| Crystal | Case | Functional | Remark | avg. Ti polar shift ∥ b [Å] | Mean Ti polar displacement along the c axis [Å] |
|---|---|---|---|---|---|
| perovskite cell of 8 BaTiO₃ units with co-substitution of 1 Ti by Y and 1 O by F | zero-stress geometry in P1, lowest-energy atomic arrangement found, axes chosen so that apc ≤ bpc ≤ cpc | r2SCAN+rVV10 | not checked against measurements; includes local shifts around the defects | 0.069 | 0.146 |